Simulation summary

According to r²SCAN molecular dynamics, one impact of a neutral 25 eV Cl atom on clean (100) surface of silicon with buckled dimers in a p(2×2) arrangement (at normal incidence, lateral offsets 1.79 Å from Si at the top and 0.84 Å from Si 1.4 Å down from the top, surface at 0 K) (remark: not checked against measurements; not converged with the k-mesh; one trajectory, not a mean) has a relaxed Cl depth below the highest host atom (negative above), for the Cl that stays of -1.0 Å, a number of bonds of the slab remaining broken among retained atoms, after relaxation of 3 and a number of bonds formed in the slab between the remaining atoms after relaxation of 3.